DFT results

With r2SCAN+rVV10, we obtain for La2CaSe4 in I-42d, No. 122 a cell volume per atom of 26.1 Å³ per atom.

With r2SCAN, we obtain for Ba4Au7SbF32 in P1 a net spin moment of 0.00 μB per atom.